* PdCrS2 [P63/mmc]: r²SCAN with spin–orbit coupling μ_orb of Cr (spins ∥ [120]) -0.012 μB, Cr orbital moment for magnetization along the a axis -0.008 μB